When an unsupported (100) nanosheet comprising 8 cationic layers of t-HfO2 (P42/nmc) (planes indexed in a 3.6 Å × 3.6 Å × 5.2 Å cell, peroxide-type O adatom coverage of 3 per 37 Å² cell on each face) is calculated with r²SCAN+rVV10 (remark: not checked against measurements; it may have no barrier to the lower form; only metastable), the Δd_7,8/d_bulk (cation layers counted from the higher-vacuum-level face) is -3.4 %.